Computed values

Sn in Si(001) under +4% strain exposed to H at Δμ_H = −0.48 eV by our DFT code (r²SCAN) → surface energy σ 0.797 J/m^2, clearing chemical potential -1.08 eV, average surface stress 0.370 N/m, distance in chemical potential to a phase boundary 0.25 eV, energy change upon segregation ΔE<sub>seg</sub> -0.186 eV
Si in Ge(001) under −1.5% strain exposed to Bi at Δμ_Bi = −0.03 eV by VASP (PBE) → surface energy σ 0.320 J/m^2, clearing chemical potential -0.537 eV, average surface stress -0.367 N/m, distance in chemical potential to a phase boundary 0.51 eV, energy change upon segregation ΔE<sub>seg</sub> 0.0938 eV